Simulation summary

At the r2SCAN meta-GGA level, tetragonal ZrNi2Al5 (I4/mmm, No. 139) shows an energy liberated by reaction with solid Al of 0.31 eV per Al atom and a relative mass increase Δm/m0 for the first Al uptake step of 7.9 %.